* CoP2O6 [C2/c]: r2SCAN+U+rVV10 density ρ 3.42 g cm⁻³, energy above the convex hull of competing phases -38 meV/atom
* scheelite-type CaMoO₄ [I4₁/a]: HSE06 with spin-orbit coupling where it matters, at 300 K electron density-of-states effective mass (HSE06) 2.65 m₀
* MgHg₂Te₃ [Cc]: r2SCAN+rVV10 lowest energy change on exchanging the positions of two dissimilar atoms -0.03 eV
* β-Y₂Si₂O₇ [C2/m]: DFT-HSE06 calculated minimum direct energy gap 6.59 eV
* Nb2Au3 [I4/mmm]: r2SCAN+rVV10 average volume per atom 17.2 Å³/atom
* TaAl₂ [I4₁/amd]: DFT-r2SCAN bulk modulus 147 GPa
* Ba₂NbF₈ [Cm]: DFT-r2SCAN formation energy per atom -3.81 eV/atom
* MnTiSe₄ [P2/m]: r2SCAN+U+rVV10 interlayer sliding barrier 2.26 meV Å⁻², interlayer slip barrier (harder-to-shear interface if there are two) 2.26 meV Å⁻²